Computed values

The (100) surface of LaPdSb2 (P4/nmm) (6.7 Å film) was studied in r2SCAN meta-GGA, where its E_surf equals 0.88 J/m2.